TaCo4Al5 (110) (space group P4/mmm, tetragonal), 6.0-Å-thick slab
functional: DFT (r2SCAN)
density of states within about 0.2 eV of the Fermi energy: 0.824 states/eV per atom

CoPt4Pd (110) (space group P4/mmm, tetragonal), 7.7-Å-thick slab
functional: WC
density of states within about 0.2 eV of the Fermi energy: 1.372 states/eV per atom
spin polarization P close to the Fermi level: -19.16 %
maximum local spin moment: 2.099 μ_B

Pt2Al, film, in (100) orientation,, ca. 11 Å thick, outermost platinum exchanged for palladium
functional: hybrid DFT (HSE06)
density of states within about 0.2 eV of the Fermi energy: 0.245 states/eV per atom

WAl (101) (space group P4/nmm, tetragonal), 11.3-Å-thick slab
functional: r2SCAN+SOC
density of states within about 0.2 eV of the Fermi energy: 0.402 states/eV per atom

Ni3Bi2Te2, film, in (001) orientation,, slab thickness of about 12 Å, indexed in the ordered cell, Bi atoms nearest the surface replaced with P
functional: DFT (PBEsol)
density of states within about 0.2 eV of the Fermi energy: 0.687 states/eV per atom

ZrRhCuSi2 (space group I-4m2, tetragonal)
functional: DFT (PBEsol)
density of states within about 0.2 eV of the Fermi energy: 0.486 states/eV per atom
polycrystalline shear modulus in the Voigt-Reuss-Hill approximation: 76.24 GPa
E_VRH: 200.7 GPa
elastic tensor component C11: 234.5 GPa
elastic tensor component C12: 142.5 GPa
elastic tensor component C13: 148.1 GPa

SrZn2Al5 (space group Immm), (010) surface, 7.3 Å film
functional: DFT (PBEsol)
remark: doubtful
density of states within about 0.2 eV of the Fermi energy: 0.524 states/eV per atom

Sc3CuO (space group Cmcm), (110) surface, 12.5 Å film
functional: hybrid DFT (HSE06)
density of states within about 0.2 eV of the Fermi energy: 0.547 states/eV per atom